First-principles data

1. GdPt4In (F-43m): r2SCAN Re ε_r at 633 nm wavelength 8.3, imaginary part of the dielectric function at 633 nm 28
2. Bi4RuI2 (I4/m, #87): r2SCAN+rVV10 per-atom electron population of the occupied Ru(4d) states 7.5, mean energy of the filled ruthenium 4d states measured from the valence band edge -1.90 eV, per-atom electron population of the occupied Bi(6s) states 1.9, mean energy of the filled bismuth 6s states measured from the valence band edge -10.37 eV, per-atom electron population of the occupied Bi(6p) states 2.9, mean energy of the filled bismuth 6p states measured from the valence band edge -2.54 eV
3. Os2AcSi2 (I4/mmm, #139): r2SCAN E_f -0.69 eV per atom
4. C13H14ClN3O3 (P-1, #2): r2SCAN+rVV10 E_f -0.23 eV per atom
5. MoFe2Ni (P4/mmm): r2SCAN ρ × λ (worst axis) 10.9 ×10⁻¹⁶ Ω m², current spin polarisation P -45 %
6. Mg2Pd3Sn3 (P63/mcm): r2SCAN minimum Pd–Sn interatomic distance 2.70 Å, minimum Mg–Pd interatomic distance 2.87 Å
7. Ag5CeBa2S6 (C2/m, #12): r2SCAN cell volume per atom 23.8 A^3/atom
8. Ga5Mn2Ta (I4/mmm, #139): r2SCAN net spin moment 0.75 μ_B/atom
9. GaNb4C2 (Cmcm, #63): r2SCAN imaginary dielectric function ε_2 (interband only) at 0.5 eV 62, imaginary dielectric function ε_2 (interband only) at 0.75 eV 40, imaginary dielectric function ε_2 (interband only) at 1 eV 38, imaginary dielectric function ε_2 (interband only) at 1.25 eV 27, imaginary dielectric function ε_2 (interband only) at 1.5 eV 28, imaginary dielectric function ε_2 (interband only) at 2 eV 21
10. ZnCo2C (R-3m, #166): r2SCAN CIE 1976 lightness 75, CIELAB red-green coordinate a* 0.00, CIELAB b* (+ yellow, − blue) 2, chroma (C*_ab) 2
11. Mg3LaCa2 (P4/mmm, #123): r2SCAN bulk modulus 29 GPa
12. C2H8AsNO3 (P2_1, #4): r2SCAN+rVV10 ⟨V_Bader⟩(C) 7.6 Å³, ⟨V_Bader⟩(H) 4.4 Å³, ⟨V_Bader⟩(As) 19.7 Å³, ⟨V_Bader⟩(O) 15.8 Å³, ⟨V_Bader⟩(N) 13.5 Å³